hybrid DFT (HSE06) run on diamond cubic silicon, (Te_Si–Vac_Si) defect complex, charge -1, spin 1/2, about Cs symmetry, nucleus: Si with 4 Si at 2.36 to 2.39 Å, 4.05 Å from the atom with the most spin, mean of 2 alike (remark: the isotropic part lacks core polarization) finished: Fermi-contact hyperfine coupling a for silicon-29 = -25.8 MHz, ²⁹Si anisotropic HFCC A_aniso (A∥ = A_iso + 2A_aniso) = -3.99 MHz